At the PBEsol level, the band of the O-H stretch of hydrogen-bonded OH bonded to Ru and Si (one mode per cell) at the reacting site before the step O-H* + O-Ru(C5H5)* → (O)2Ru* + CpH (earlier: RuCp2 binds at O-H and loses Cp as CpH) on a-SiO2 (4.1 OH/nm²) (1.5 nm² cell) (remark: not checked against measurements; one small patch, and a learned potential made the glass; rough, from few k-points) shows an infrared intensity (per cell, summed over both in-plane directions) of 1100 km/mol.